crystal & symmetry & system & method & remark & result \\
\hline
Zr$_2$MoPd intermetallic & #123 & - & DFT-PBEsol & - & energy of formation -0.4 eV/atom \\
Mn$_4$Pd$_3$Ni intermetallic & #123 & - & DFT-PBEsol & - & energy of formation 0.0 eV/atom \\
Lu$_2$RuNi$_3$ intermetallic & #166 & -3.6% biaxial strain in the (10-10) plane & DFT (r2SCAN) & - & density of states within about 0.2 eV of the Fermi level 0.859 states/eV per atom; energy relative to the unstrained cell 30.38 meV/atom; mean in-plane stress, positive in tension -9.722 GPa \\
tetragonal BeAg₂SiO₄ & #82 & - & DFT (r2SCAN) & - & mean electron mass 0.42 m_e \\
H4SnP2F2 & C2/m & - & vdW-DF3-opt2 & - & mean electron mass 0.27 m_e \\
Ti$_2$ZnSi (titanium zinc silicide) & #123 & - & r²SCAN+SOC & - & volume 15 Å³/atom \\
Cs$_2$K$_2$OAt$_2$ & #139 & on the lattice of Cs2Rb2OAt2 & PET-MAD-S 1.6+D3(BJ) (machine-learned potential) & without LO-TO splitting & top optical phonon 251 cm-1 \\
TaMoCo$_2$ intermetallic & #47 & - & DFT (r2SCAN) & - & energy of formation 0.1 eV/atom \\